{"formula": "Tl2Cu2PuS4", "sg": "C2/m", "xc": "DFT-r2SCAN", "m_e* (9° from a*) [m0]": 2.6, "m_e*[010] [m0]": 10, "m_e* at 9° from c [m0]": 11}